{"compound": "Y2HfAs3 (yttrium hafnium arsenide)", "space_group": "P-3m1", "method": "PET-OMAD-S (machine-learned potential)", "remark": "without LO-TO splitting", "ω_max(Γ) [cm^-1]": 223}